Computed values

DFT (r2SCAN) predicts that C in place of Si at the interface of PdSi(001) on Si(111) (1.3×10¹⁴ per cm²) (remark: another sort of site lies lower; an idealized interface; this method failed its lab check) has a site energy w.r.t. the main interface site (substitutional, bulk-like Si) of 0.46 eV, an energy for Si-site substitution in the sixth atomic plane of Si with respect to the main interfacial site of 0.44 eV, an energy difference ΔE (substitutional site in the 3rd Si atomic plane minus main interfacial site) of 0.17 eV, a ΔE (substituting for Si in Si atomic layer 2, relative to the main interface site) of 0.00 eV, a relative energy when substituting for Si in the first Si atomic layer (main interface site = 0) of 0.11 eV and an E_rel (Pd site, PdSi atomic layer 2, main interface site = 0) of -0.13 eV.

a dielectric-dependent hybrid + spin-orbit coupling predicts that PbSnO3/PbTiO3 on GdScO3(001) has a VBO (PbSnO3 − PbTiO3) of -0.521 eV, a theoretical bandgap of PbSnO3 of 3.220 eV and a theoretical bandgap of PbTiO3 of 2.424 eV.

r²SCAN with HSE06 band edges predicts that YSi in contact with diamond(111) (remark: this method failed its lab check) has a Φ_Bn of 4.01 eV and a Φ_Bp of 1.28 eV.

DFT (r2SCAN) predicts that H as an interstitial at the interface of GeO2 on Ge(001) (1.55×10¹⁴ per cm²) (remark: a nearly equal site gives another shift; an idealized interface; this method failed its lab check) has an impurity energy at the interface relative to the Ge interior of -0.95 eV and a dopant-induced potential step at the GeO2/Ge interface (positive when GeO2 bands rise relative to Ge) of -0.84 eV.

r²SCAN with HSE06 band edges predicts that ErSi in contact with Si(110), with segregated Te (remark: this method failed its lab check; 4f levels left out) has a Φ_Bn of 0.51 eV and a Φ_Bp of 0.61 eV.

a dielectric-dependent hybrid + spin-orbit coupling gives the interface of Ba0.5Ca0.5Zr0.5Ti0.5O3 with PbTiO3, coherently strained to (001)-oriented Ba0.5Ca0.5Zr0.5Ti0.5O3 a VBO (Ba0.5Ca0.5Zr0.5Ti0.5O3 − PbTiO3) of -1.272 eV, a theoretical bandgap of Ba0.5Ca0.5Zr0.5Ti0.5O3 of 4.417 eV and a theoretical bandgap of PbTiO3 of 2.342 eV.

r²SCAN+rVV10 with HSE06 band edges gives Pb(111) on top of hexagonal MoTe2(0001) (remark: this method failed a lab check: a barrier's change between two metals on one substrate) a Φ_Bn of 0.26 eV and a Φ_Bp of 0.94 eV.

r²SCAN with HSE06 band edges predicts that Ni3Si in contact with Si(100), with segregated Bi (remark: this method failed its lab check) has a Φ_Bn of 0.54 eV and a Φ_Bp of 0.58 eV.

r²SCAN with HSE06 band edges gives Ni2B in contact with diamond(100) (remark: this method failed its lab check) a Φ_Bn of 4.59 eV and a Φ_Bp of 0.70 eV.

r²SCAN+rVV10 predicts that a CuPd(110)/BeAl2O4(101) stack has an interfacial distance of 1.44 angstrom.

r²SCAN+rVV10 with HSE06 band edges predicts that WSi2(001) on top of BiGaO3(100) (remark: this method failed a lab check: a barrier's change between two metals on one substrate) has a Φ_Bn of 0.34 eV and a Φ_Bp of 2.60 eV.

r²SCAN+rVV10 predicts that Fm-3m Cs2PtCl6(100) on Pbca HfO2(010) has a work of separation of 0.25 J m-2, a shortest distance across the interface of 2.81 angstrom and an interface dipole (ID) of -1.64 eV.

hybrid DFT (HSE06) predicts that Al in place of Ga at the interface of Pd(001) on GaAs(001) (1.56×10¹⁴ per cm²) (remark: a coarse k-mesh; an idealized interface; the same calculation in r2SCAN failed its lab check on Si and Ge) has a change in n-type Schottky barrier height (doped − undoped) of 0.00 eV.

r²SCAN+rVV10 with HSE06 band edges gives the rhombohedral Ga2O3(01-12)/AgScO2(0001) heterojunction a VBO (Ga2O3 − AgScO2) of -3.33 eV and a CBO (Ga2O3 − AgScO2) of -2.22 eV.

r²SCAN+rVV10 gives tetragonal MoO2(101) on RhTe(10-10) a work of separation of 0.71 J m-2 and a shortest distance across the interface of 2.76 angstrom.

r²SCAN+rVV10 with HSE06 band edges gives the SnO(001)/ZrSe3(001) heterojunction a VBO (SnO − ZrSe3) of 0.70 eV and a CBO (SnO − ZrSe3) of -0.01 eV.

r²SCAN+rVV10 with HSE06 band edges gives the MgGeAs2(101)/MgGeP2(101) heterojunction, fit 2 (remark: this method missed its lab check) a VBO (MgGeAs2 − MgGeP2) of 0.57 eV and a CBO (MgGeAs2 − MgGeP2) of 0.00 eV.

HSE06 with r²SCAN's spin-orbit shift predicts that WTe2 on WTeS has a theoretical bandgap of WTeS of 1.649 eV and a theoretical bandgap of WTe2 of 1.139 eV.

r²SCAN+rVV10 with HSE06 band edges predicts that the 2D heterostructure MgAl2Se4/MoTe2 has a CBO (MgAl2Se4 − MoTe2) of 0.425 eV.

r²SCAN+rVV10 with HSE06 band edges gives LiZn(111) on top of BaO2H2(001) (remark: this method failed a lab check: a barrier's change between two metals on one substrate) a Φ_Bn of 1.72 eV and a Φ_Bp of 4.76 eV.

r²SCAN+rVV10 predicts that KNbO3(010) on Cu2S(100) has a work of separation of 0.79 J m-2, a shortest distance across the interface of 1.93 angstrom and an interface dipole (ID) of -0.76 eV.

a dielectric-dependent hybrid + spin-orbit coupling gives the interface of SrZrO3 with LaIn0.5Ga0.5O3, coherently strained to (001)-oriented LaIn0.5Ga0.5O3 (remark: this method failed a lab check: barrier for electrons) a CBO (LaIn0.5Ga0.5O3 − SrZrO3) of 0.009 eV.

r²SCAN+rVV10 predicts that tetragonal PbTiO3(100) on KrF2(101) has a work of separation of 0.99 J m-2, a shortest distance across the interface of 1.78 angstrom and an interface dipole (ID) of -2.41 eV.

r²SCAN+rVV10 predicts that Pa-3 PtP2(100) on F-43m SiGe(110) has a work of separation of 2.44 J m-2, a shortest distance across the interface of 2.31 angstrom and an interface dipole (ID) of 0.50 eV.

DFT (r2SCAN) gives CuSe2 in contact with ZnO(000-1) an interfacial energy of 1.00 J m-2.

r²SCAN+rVV10 predicts that tetragonal MoO2(100) on PbS(111) (remark: this method failed a lab check: work of separation) has a work of separation of 0.30 J m-2.

r²SCAN+rVV10 gives Ni3N(0001) on CsCl(110) a shortest distance across the interface of 2.38 angstrom and an interface dipole (ID) of 3.06 eV.

r²SCAN+rVV10 with HSE06 band edges gives the NaCl(110)/HfGeTe4(010) heterojunction a VBO (NaCl − HfGeTe4) of -3.02 eV and a CBO (NaCl − HfGeTe4) of 3.02 eV.

r²SCAN+rVV10 gives monolayer phosphorene on a Td-WTe2 electrode an unrelaxed work of separation W_sep of 0.297 J m-2, an interlayer distance of 3.419 angstrom, a WF of the contact of 4.683 eV and a vacuum level change (sheet-covered minus bare surface) of 0.144 eV.

r²SCAN+rVV10 predicts that Fm-3m Ca(100) on Fm-3m CaSe(100) (remark: this method failed a lab check: work of separation) has a work of separation of 0.49 J m-2.

r²SCAN with HSE06 band edges gives TiN in contact with BAs(001) (remark: this method failed a lab check: a barrier's change between two contacts on one III–V crystal; this method failed a lab check: a barrier's change between two nitrides or other such compounds on Si or Ge) a Φ_Bn of 1.69 eV and a Φ_Bp of 0.07 eV.

DFT (r2SCAN) gives CuAl2 in contact with ZnO(000-1) an interfacial energy of -3.63 J m-2.